DFT results

* hydroxylated (101) face of α-cristobalite SiO₂ with 4.9 OH nm⁻² present as single silanols, loss peak (mostly the rock of CH3 bonded to N; the lower in wavenumber of 2 such) in the infrared difference spectrum (after less before, reacting groups only, field normal to the surface, 20 cm-1 line width) of the step O-Hf(C5H5)(NMe2)(OH)* + H2O → O-Hf(C5H5)(OH)2* + HNMe2 (earlier: HfCp(NMe2)3 binds at O-H and loses NMe2 as HNMe2, then H2O replaces the grafted group's NMe2 with OH, releasing HNMe2), slab model with a cell area of 1.6 nm²: r²SCAN+rVV10 (remark: such values missed their lab check in r2SCAN+rVV10; the product may have lower forms) harmonic frequency 1156 1/cm